tetragonal Pd3Ca2P4 [#139] by r²SCAN → colour CIELAB (L*) 80, colour CIELAB (a*) 2, colour CIELAB (b*) 15, colour CIELAB (C*) 15